Calculated properties

r²SCAN gives RbAg(HF2)2 in I222, orthorhombic a volume of 14.0 Å³/atom.